With r2SCAN+rVV10, we obtain for the (001) facet of tetragonal Sr2Bi2O4Se [I4/mmm] a surface energy σ of 0.2 J/m2.

With r2SCAN+rVV10, we obtain for the (001) facet of orthorhombic CuNi2Te2 [Pmm2] (without spin polarization) a surface energy σ of 0.5 J/m2.

With HSE, we obtain for tetragonal Rb3Ca2Cl7 [I4/mmm] a computed lowest direct bandgap of 6.51 eV.

Calculations on rhombohedral KDyTe2 [R-3m] with r2SCAN+rVV10 yield a ΔEf of -1.7 eV per atom.

Calculations on monoclinic RhSiAsP [P21] with r²SCAN yield a crystallographic density Dx of 5.86 g/cm³, an energy relative to competing phases of 48 meV per atom and a cohesive energy per atom of 4.62 eV per atom.

With r2SCAN+rVV10, we obtain for rhombohedral Cs6ZnAs2Se [R-3m] a crystallographic density Dx of 3.97 g/cm³, an energy relative to competing phases of 10 meV per atom and a cohesive energy per atom of 2.32 eV per atom.

Calculations on a copper interstitial in wurtzite-derived BeSiN2 with the study of a defect (r2SCAN, against HSE06's band edges, with one trapped carrier's self-interaction removed) yield an E_form (mid-gap Fermi level, growth conditions favoring the defect) of 6.16 eV and an interstitial incorporation energy of copper from its elemental phase, with the Fermi level at the centre of the band gap of 6.16 eV.

With r²SCAN, we obtain for orthorhombic Zr4Si4As2SeS [Amm2] a magnetic moment of 0.0 μB/atom.